CsRbPbCl6 (space group F-43m) by DFT-PBEsol → CBM effective mass 0.42 m_e
MgInAlO4 (space group Imma) by r2SCAN+D3(BJ) → CBM effective mass 0.32 m_e
low-cristobalite GaO4P by DFT (LDA) → CBM effective mass 0.55 m_e
ordered Sn0.5Si0.5O2 (space group F-43m), P = 1 GPa by DFT-PBEsol → CBM effective mass 0.48 m_e
AlGaIn2O6 (space group P-6m2), P = 2 GPa by DFT (LDA) → CBM effective mass 0.25 m_e
ordered InP0.5As0.5 (space group Cm) by DFT-r2SCAN → CBM effective mass 0.03 m_e
HfO4Sn (space group Pmma), (100) plane strained biaxially by -3% by DFT-PBEsol → CBM effective mass 0.80 m_e
GaAl2AsSb2 (space group P3m1) by DFT-r2SCAN → CBM effective mass 0.10 m_e
Cu2GaO4Sc (space group P-3m1) by LDA+U → CBM effective mass 0.44 m_e
ordered In0.5Al0.5N (space group P3m1), constrained to the ScAlN2 lattice by DFT-PBEsol → CBM effective mass 0.18 m_e
CdO4Sn3 (space group P4mm) by vdW-DF-cx → CBM effective mass 1.03 m_e
MnS2Zn (space group Cm), (001) plane strained biaxially by +0.75% by DFT-PBEsol (remark: doubtful) → CBM effective mass 1.87 m_e
Hf2Zr3O10 (space group I4/mmm), +2.25% biaxial strain in the (001) plane, other dimensions held by DFT-PBE → CBM effective mass 0.91 m_e
BrIn, two-dimensional (2D) nanosheet by DFT-PBEsol → CBM effective mass 0.28 m_e
K2O6TaV (space group Amm2), (001) plane strained biaxially by -2.25% by PBE+U → CBM effective mass 0.75 m_e
AlO6Sn2Ta (space group P4/mmm) by DFT-PBE (remark: doubtful) → CBM effective mass 0.43 m_e